DFT results

amorphous In-Ga-Zn oxide (In:Ga:Zn = 1:1:2), O atom (bonded to 2 Ga and 1 Zn; 3.84 Å from the defect) at interstitial H (charge -1; as H on metal; nearest metals Zn at 1.7 Å, Zn at 1.9 Å, In at 2.2 Å, Zn at 2.7 Å and Ga at 3.5 Å) by DFT-r2SCAN (remark: such values missed their lab check; a learned potential made the glass; usually not the lowest form at this charge) => ¹⁷O quadrupole coupling C_Q (eQV_zz/h) 5.90 MHz, quadrupolar asymmetry 0.18
aqueous-phase HCl attack cleaving the Sn–N linkage of the Sn(OH)₃-NHSn(OH)₃ cluster representing an oxidized tin nitride surface, extra explicit H2O: 3, etchant: 1 mol/L, preassociated, pathway: metal binds incoming ligand first by PBE0-D3(BJ)/SMD//B3LYP-D4 (remark: this method missed its lab check; includes the metal's uptake of water; the metal may hold too few waters; forms with a further bridge, which can be much lower, were left out) => free energy of the pre-reaction complex with respect to the isolated reactants at 25 °C -97.6 kJ mol⁻¹, Gibbs energy of activation Δ‡G for TS1 measured from the isolated reactants (formation of the Sn-Cl bond, 25 °C) -76.2 kJ mol⁻¹, G(intermediate) − G(separated reactants) at 25 °C (bond intact, new non-aqua ligand on the metal) -118.5 kJ mol⁻¹, ΔG‡(TS2) with respect to the separated reactants for Sn–N bond scission at 25 °C -67.3 kJ mol⁻¹, Gibbs energy ΔG of the post-reactive complex relative to the reactants at infinite separation (25 °C) -117.7 kJ mol⁻¹
amorphous Ta₂O₅ with 4.7 OH per 100 Å² of surface, bis(acetylacetonato)dioxomolybdenum adsorbed, 1.27 nm² of surface per supercell by transition-state theory on r2SCAN+rVV10 (remark: not checked against measurements; one patch of a glass that a learned potential made; the slab has a lower form) => Arrhenius activation energy Ea,des for desorption of the intact molecule, T = 250 °C 1.85 eV, log10 A (s⁻¹), molecular desorption, 250 °C 21.6, log10 k_des (k_des in s⁻¹) for desorption of the intact molecule at 150 °C -0.4, log10 k_des (k_des in s⁻¹) for desorption of the intact molecule at 250 °C 3.8, log10 k_des (k_des in s⁻¹) for desorption of the intact molecule at 350 °C 6.7, log10 k_des (k_des in s⁻¹) for desorption of the intact molecule at 450 °C 8.7
monoclinic InGaZnO₄ (space group P2/m), Ga–O defect pair (Ga(Zn)–Oᵢ), cation-ordered structure, lowest-energy configuration for each charge state by DFT-HSE06 (remark: the pair may not be bound; not checked against measurements) => (+1/-1) charge transition level above the VBM at -1.5% hydrostatic volume change 2.072 eV, (+1/-1) charge transition level above the VBM at +1.5% hydrostatic volume change 2.135 eV, (+1/-1) charge transition level above the VBM at -2% biaxial strain in the (001) plane 2.383 eV, (+1/-1) charge transition level above the VBM at +2% biaxial strain in the (001) plane 1.821 eV, (+1/-1) charge transition level above the VBM at -1% strain under uniaxial stress along [100] 2.156 eV, (+1/-1) charge transition level above the VBM at +1% strain under uniaxial stress along [100] 2.060 eV
Ru_6/c-TaN(100) (clean surface, distorted cubic substrate), putative global minimum, unreacted with the surface by DFT-PBEsol (remark: the same calculation in r2SCAN+rVV10 missed its lab check; a larger cell may hold a lower, longer shape; a soft, vacancy-free slab, unlike the real crystal) => excess energy per atom relative to the bulk metal 1.59 eV, mean adsorption energy per atom relative to free atoms (positive = exothermic) 6.17 eV, fragmentation energy, N → 4 + 2 atoms, both fragments adsorbed 1.60 eV, fragmentation energy, N → 3 + 3 atoms, both fragments adsorbed 1.39 eV
O vacancy (V_O) in an MIM stack of amorphous SiO₂ with TiN(001) electrodes, 1.7 more O atoms/nm², in amorphous SiO₂, 10.1 Å from the outermost electrode layer at interface 1, site with 2 Si nearest neighbours, areal density 8.6×10¹³ cm⁻² by DFT-r2SCAN (remark: one site in one model) => charge state q(EF = EF,electrode) 0.00 e, electron transfer to the electrode from the defect (QTAIM/Bader), number of electrons 0.00, shortest distance across the vacancy, Si-Si 2.60 Å
surface-bound CH₃N(CH₃)CH₂CH₂NCH₂ on silicon-terminated CoSi₂(111) by rev-vdW-DF2 (remark: this method missed its lab check) => adsorbate binding energy (negative = attractive) -2.06 eV, formation energy taking CH₄(g), NH₃(g) and H₂(g) as reference states 4.13 eV
S impurity at the (101̄1) symmetric tilt boundary with [12̄10] tilt axis in hexagonal close-packed Ru, one segregated atom for every 0.66 nm² of boundary by DFT-PBEsol (remark: only its sign in r2SCAN was checked against measurements) => ΔW_sep per solute atom (Rice-Wang), as-cleaved solute site, negative for embrittlement -2.38 eV
4H-SiC, Cl–H defect pair (Cl(C)–Hᵢ), 4H, q = +1, C1 defect symmetry by DFT-r2SCAN => H–Si bond length at the defect 1.471 Å, total spin moment m_spin 1 Bohr magnetons
isolated Pt atom on substrate-free 1H-MoS₂ single layer with a through-thickness S divacancy, one S atom missing from each face at the same lateral site, at the site where it adsorbs by r2SCAN+rVV10 (remark: this method missed its lab check) => vertical distance from the sheet midplane 1.97 Å
F segregated at the Σ9 (221)[11̄0] symmetric tilt grain boundary in bcc Mo, solute replacing Mo at 1.8 Å from the GB plane, coverage of 1 atom per 0.89 nm² by DFT-r2SCAN (remark: this method missed its lab check) => segregation energy from substitutional solution in bulk molybdenum (negative when the solute is bound) -2.75 eV
gas-phase dissociative ionization e⁻ + VCl3(NHMe) → VCl2(NHMe)⁺ + Cl + 2 e⁻ by PBE0-D3(BJ)//ωB97X-D3(BJ) (remark: not checked against measurements; the double hybrid and the other functionals disagree) => thermochemical threshold Eth(0 K) 11.57 eV